| compound | space group | system | functional | remark | result |
|---|---|---|---|---|---|
| CHfSiO6 | P1 | +3% biaxial strain in the (100) plane, other dimensions held | PET-OMat-S+D3(BJ) (machine-learned potential) | - | E_strain 17.36 meV atom⁻¹; average in-plane normal stress (+ tensile, − compressive) 7.262 GPa |
| HfZrO4 | Cmmm | +1.5% biaxial strain in the (001) plane | PET-OMat-S (machine-learned potential) | - | E_strain 6.012 meV atom⁻¹; average in-plane normal stress (+ tensile, − compressive) 4.853 GPa |
| HfTiO4 | P-42_1m | -0.8% biaxial strain in the (110) plane | DFT-PBE | - | E_strain 2.787 meV atom⁻¹; average in-plane normal stress (+ tensile, − compressive) -4.551 GPa |
| ScBi2FeO6 | R3 | +6.75% shear strain between [11-20] and [0001] | PET-OMat-S (machine-learned potential) | not the ground state | E_strain 8.526 meV atom⁻¹; τ 2.965 GPa |
| Mg4Zn3O7 | R3m | +0.5% biaxial strain in the (0001) plane | DFT-PBEsol | - | E_strain 0.449 meV atom⁻¹; average in-plane normal stress (+ tensile, − compressive) 1.779 GPa |
| Li3In | Fm-3m | +1.5% uniaxial strain along [110] | SevenNet-0 (machine-learned potential) | - | E_strain 0.140 meV atom⁻¹; longitudinal stress in uniaxial tension (+) or compression (−) 0.207 GPa |
| GeSi7C8 | R3m | -1% uniaxial strain along [0001] | PET-OMat-S+D3(BJ) (machine-learned potential) | - | E_strain 1.844 meV atom⁻¹; longitudinal stress in uniaxial tension (+) or compression (−) -5.497 GPa |
| GaTe | - | 2D form, +2.4% biaxial strain in its plane | DFT-PBE | - | E_strain 8.722 meV atom⁻¹; average in-plane stress σ2D (+ tensile, − compressive) 1.477 N/m |
| Ba2ZrTiO6 | P4/mmm | -1.5% biaxial strain in the (110) plane | rigid-ion Morse (force field) | - | E_strain 6.097 meV atom⁻¹; average in-plane normal stress (+ tensile, − compressive) -4.888 GPa |
| perovskite KNiF3 | Pm-3m | +1.6% biaxial strain in the (001) plane, other dimensions held | RPBE | doubtful | E_strain 3.437 meV atom⁻¹; average in-plane normal stress (+ tensile, − compressive) 2.312 GPa |
| Ge3SiO8 | P2 | -1.5% biaxial strain in the (100) plane | rigid-ion Morse (force field) | - | E_strain 7.417 meV atom⁻¹; average in-plane normal stress (+ tensile, − compressive) -8.913 GPa |
| 10H-SiC | P3m1 | +3.6% biaxial strain in the (0001) plane | MEAM (force field) | - | E_strain 47.87 meV atom⁻¹; average in-plane normal stress (+ tensile, − compressive) 19.21 GPa |
| MgZn5O6 | P31m | -1% biaxial strain in the (10-10) plane | DFT (LDA) | - | E_strain 1.167 meV atom⁻¹; average in-plane normal stress (+ tensile, − compressive) -1.629 GPa |
| InGa3N4 | Cm | -1.5% biaxial strain in the (100) plane | DFT-PBEsol | - | E_strain 6.376 meV atom⁻¹; average in-plane normal stress (+ tensile, − compressive) -5.626 GPa |
| YScTa2O8 | P2 | -1.6% biaxial strain in the (001) plane | DFT-PBEsol | - | E_strain 5.350 meV atom⁻¹; average in-plane normal stress (+ tensile, − compressive) -4.146 GPa |
| Sr2RuNbO6 | I4/m | -4.5% biaxial strain in the (001) plane | SevenNet-l3i5 (machine-learned potential) | - | E_strain 43.27 meV atom⁻¹; average in-plane normal stress (+ tensile, − compressive) -12.00 GPa |